crystal & space group & system & theory & result \\
\hline
alpha-N₄Si₃ & No. 159 & point defect Y_{Si}, Wyckoff position 6c, coordinated by 4 N at an average distance of 1.74 Å & DD-RSH-CAM & r_min(Y–N), charge state q = +3 2.19 Å; Y displacement from the ideal lattice site, charge state +3 2.13 Å; r_min(Y–N), charge state q = +2 2.17 Å; Y displacement from the ideal lattice site, charge state +2 2.02 Å; r_min(Y–N), charge state q = +1 2.19 Å; Y displacement from the ideal lattice site, charge state +1 1.96 Å \\
monoclinic Al₇BN₈ & No. 8 & point defect Y_{B}, ordered alloy & DFT (r2SCAN) & r_min(Y–N), charge state q = +1 2.18 Å; Y displacement from the ideal lattice site, charge state +1 0.14 Å; r_min(Y–N), charge state q = 0 2.18 Å; Y displacement from the ideal lattice site, charge state 0 0.19 Å \\